| formula | case | theory | remark | ⁹⁵Mo hyperfine A-tensor eigenvalue with the smallest absolute value [MHz] | principal value of A(⁹⁵Mo) second largest in magnitude [MHz] | largest-magnitude principal component of the molybdenum-95 hyperfine interaction [MHz] | core-polarization contribution to the isotropic ⁹⁵Mo hyperfine constant [MHz] |
|---|---|---|---|---|---|---|---|
| cubic diamond (C) | Mo_C, charge 0, spin 1, about Td symmetry, nucleus: Mo with 12 C at 1.86 to 2.59 Å, part of the defect and with the most spin | HSE06 | transition-metal guests' couplings missed their lab check; the orbital term is left out, and may be large | 46.6 | 46.6 | 46.6 | 14.0 |